First-principles data

crystal	space group	system	theory	remark	result
ordered Hf<sub>0.75</sub>Zr<sub>0.25</sub>VGe	I4mm	-	HSE12	-	DOS within ~0.4 eV of E<sub>F</sub> 0.290 states/eV per atom; energy relative to the composition-weighted average of HfVGe and ZrVGe in their P4/nmm forms -0.146 meV atom⁻¹
GeHfMo	Pnma	ε_[010] = +1.5%, uniaxial	DFT-LDA	-	DOS within ~0.4 eV of E<sub>F</sub> 0.476 states/eV per atom
NbTe<sub>4</sub>W	Amm2	-	DFT-LDA	-	DOS within ~0.4 eV of E<sub>F</sub> 0.492 states/eV per atom
AlCuMo	P4/nmm	-	OFR2	-	DOS within ~0.4 eV of E<sub>F</sub> 0.409 states/eV per atom
Al<sub>2</sub>Ga<sub>2</sub>LuTi<sub>2</sub>	Imm2	-	r²SCAN+SOC	-	DOS within ~0.4 eV of E<sub>F</sub> 0.768 states/eV per atom; energy relative to the composition-weighted average of LuTi<sub>2</sub>Ga<sub>4</sub> and LuTi<sub>2</sub>Al<sub>4</sub> in their I4/mmm forms -1.540 meV atom⁻¹
Al<sub>4</sub>Ir<sub>6</sub>TaV	I4/mmm	-	AM05	-	DOS within ~0.4 eV of E<sub>F</sub> 0.374 states/eV per atom; energy relative to the composition-weighted average of TaIr<sub>3</sub>Al<sub>2</sub> and VIr<sub>3</sub>Al<sub>2</sub> in their P4/mmm forms -2.548 meV atom⁻¹
B<sub>2</sub>F<sub>8</sub>Ta	C2/m	-	r²SCAN+rVV10	doubtful: a missing or small moment may come from starting with too little spin, or none	DOS within ~0.4 eV of E<sub>F</sub> 0.423 states/eV per atom
AgMg5	P-62m	-	HSE06 hybrid DFT	-	DOS within ~0.4 eV of E<sub>F</sub> 0.263 states/eV per atom; highest Gamma-point phonon wavenumber of the calculated cell 276.8 1/cm
AlCa<sub>4</sub>Co<sub>3</sub>O<sub>10</sub>	Cm	-	r2SCAN meta-GGA	-	DOS within ~0.4 eV of E<sub>F</sub> 0.221 states/eV per atom; spin polarization P close to the Fermi level -46.59 %; largest on-site spin moment 2.804 μB; energy relative to the composition-weighted average of Ca<sub>2</sub>Al<sub>2</sub>O<sub>5</sub> and Ca<sub>2</sub>Co<sub>2</sub>O<sub>5</sub> in their Ima2 forms 3.146 meV atom⁻¹
CoSi<sub>3</sub>Ta<sub>8</sub>	P422	-	OFR2	-	DOS within ~0.4 eV of E<sub>F</sub> 0.649 states/eV per atom
Ta2Ru3VN6	P-6m2	-	r2SCAN meta-GGA	-	DOS within ~0.4 eV of E<sub>F</sub> 0.735 states/eV per atom
Zr2TiSnS6Se2	Cm	-	DFT-LDA	-	DOS within ~0.4 eV of E<sub>F</sub> 0.185 states/eV per atom
Y3Zn2CdIn6	C2/m	+1% uniaxial strain along [010]	r²SCAN+D3(BJ)-ATM	-	DOS within ~0.4 eV of E<sub>F</sub> 0.329 states/eV per atom; elastic strain energy 0.768 meV atom⁻¹; longitudinal stress in uniaxial tension (+) or compression (−) 1.085 GPa
Co<sub>2</sub>CuPtTi<sub>2</sub>W<sub>2</sub>	Fmmm	-	DFT (PBEsol)	-	DOS within ~0.4 eV of E<sub>F</sub> 0.922 states/eV per atom; Hill shear modulus 92.55 GPa; Young's modulus (Voigt–Reuss–Hill average) 245.8 GPa; highest Gamma-point phonon wavenumber of the calculated cell 322.6 1/cm; energy relative to the composition-weighted average of TiWCoPt and TiWCoCu in their Pmmm forms 12.24 meV atom⁻¹; polycrystalline Poisson's ratio ν (Hill average) 0.328
MnCo7	P4/mmm	-	DFT (PBEsol)	-	DOS within ~0.4 eV of E<sub>F</sub> 1.459 states/eV per atom; spin polarization P close to the Fermi level -24.21 %; Hill shear modulus 114.8 GPa; Young's modulus (Voigt–Reuss–Hill average) 290.2 GPa; highest Gamma-point phonon wavenumber of the calculated cell 278.4 1/cm; largest on-site spin moment 2.393 μB
Au<sub>6</sub>Ga<sub>3</sub>Nb<sub>2</sub>Ta	Cmmm	-	TM	-	DOS within ~0.4 eV of E<sub>F</sub> 0.518 states/eV per atom
N<sub>3</sub>Nb<sub>2</sub>Zr	R32	-	rev-vdW-DF2	-	DOS within ~0.4 eV of E<sub>F</sub> 0.335 states/eV per atom
AsGa<sub>4</sub>In<sub>2</sub>N<sub>4</sub>Sb	C2	-	BEEF-vdW	-	DOS within ~0.4 eV of E<sub>F</sub> 0.232 states/eV per atom
GeSi5C5Sn	P3m1	+0.8% biaxial strain in the (0001) plane	r2SCAN meta-GGA	-	DOS within ~0.4 eV of E<sub>F</sub> 0.098 states/eV per atom; elastic strain energy 2.056 meV atom⁻¹; average of the two in-plane principal stresses (tension taken as positive) 3.123 GPa
FeHfS<sub>2</sub>	P-31m	-	optPBE-vdW	not the ground state	DOS within ~0.4 eV of E<sub>F</sub> 0.724 states/eV per atom; spin polarization P close to the Fermi level -40.75 %; largest on-site spin moment 2.652 μB
Au<sub>2</sub>NiPdSn<sub>8</sub>	I4/mmm	-	DFT (PBEsol)	-	DOS within ~0.4 eV of E<sub>F</sub> 0.454 states/eV per atom; Hill shear modulus 9.42 GPa; Young's modulus (Voigt–Reuss–Hill average) 27.23 GPa; highest Gamma-point phonon wavenumber of the calculated cell 157.6 1/cm; energy relative to the composition-weighted average of PdAuSn<sub>4</sub> and NiAuSn<sub>4</sub> in their P4/mmm forms -0.820 meV atom⁻¹; polycrystalline Poisson's ratio ν (Hill average) 0.446
PdPtS<sub>4</sub>	P2<sub>1</sub>/c	with the lattice vectors of PtPdSe<sub>4</sub>	r2SCAN meta-GGA	-	DOS within ~0.4 eV of E<sub>F</sub> 0.133 states/eV per atom
AgAuZr<sub>10</sub>	C2/m	-	DFT (PBEsol)	-	DOS within ~0.4 eV of E<sub>F</sub> 1.296 states/eV per atom; Hill shear modulus 27.02 GPa; Young's modulus (Voigt–Reuss–Hill average) 74.67 GPa; polycrystalline Poisson's ratio ν (Hill average) 0.382; polycrystalline longitudinal sound velocity 4.197 km/s; transverse acoustic velocity v<sub>T</sub> in polycrystalline form 1.835 km/s
Pt4S2SeOTe4	Cm	-	DFT (PBEsol)	-	DOS within ~0.4 eV of E<sub>F</sub> 0.288 states/eV per atom
FeNb<sub>3</sub>V<sub>2</sub>	P2/m	-	DFT-LDA	-	DOS within ~0.4 eV of E<sub>F</sub> 1.090 states/eV per atom
Co<sub>2</sub>GaW	P4/mmm	-	DFT (PBEsol)	-	DOS within ~0.4 eV of E<sub>F</sub> 0.627 states/eV per atom
Co<sub>6</sub>Ga<sub>3</sub>Nb<sub>2</sub>Ta	Immm	-	r2SCAN meta-GGA	-	DOS within ~0.4 eV of E<sub>F</sub> 0.244 states/eV per atom; spin polarization P close to the Fermi level 79.76 %; highest Gamma-point phonon wavenumber of the calculated cell 258.9 1/cm; largest on-site spin moment 1.170 μB; energy relative to the composition-weighted average of TaCo<sub>2</sub>Ga and NbCo<sub>2</sub>Ga in their Fm-3m forms -0.208 meV atom⁻¹
GaLaYZn	Imm2	-	r2SCAN meta-GGA	-	DOS within ~0.4 eV of E<sub>F</sub> 0.694 states/eV per atom; highest Gamma-point phonon wavenumber of the calculated cell 161.2 1/cm
FeCoSi4	I422	-	DFT-LDA	-	DOS within ~0.4 eV of E<sub>F</sub> 0.546 states/eV per atom
Al<sub>3</sub>CoPd<sub>2</sub>	P4/mmm	-	DFT (PBEsol)	-	DOS within ~0.4 eV of E<sub>F</sub> 0.411 states/eV per atom; spin polarization P close to the Fermi level 7.03 %; largest on-site spin moment 0.422 μB
Cu<sub>2</sub>InNiSn<sub>8</sub>	I4/mmm	-	HSE12s	-	DOS within ~0.4 eV of E<sub>F</sub> 0.409 states/eV per atom
GaLu<sub>2</sub>Pt<sub>2</sub>	C2/m	-	HISS	-	DOS within ~0.4 eV of E<sub>F</sub> 0.418 states/eV per atom